Simulation summary

Within DFT-HSE06, the (001) surface plane of Ba₂CaCu₂HgO₆ (Hg1212) (O-terminated, with Ba beneath, from the bulk band edges) is found to have a CBM depth below vacuum of 2.21 eV.
The (201) surface of Ag2VO2(PO4) (C2/m) (ending in 2 Ag over O, from the bulk band edges) was studied in DFT-r2SCAN, where its valence band maximum below the vacuum level equals 6.74 eV.